When the (100) surface plane of vanadium molybdenum boride V<sub>2</sub>MoB<sub>4</sub> [Immm, no. 71] (thickness t = 6.0 Å) is calculated with r2SCAN+SOC, the density of states N(E) averaged over approximately E<sub>F</sub> ± 0.2 eV is 0.491 states/eV per atom.